Simulation summary

BaBi2Nb2O9 in Fmm2 by HSE06 → volume 14 A^3/atom
YSc2S4 in Cmmm by r²SCAN → volume 21 A^3/atom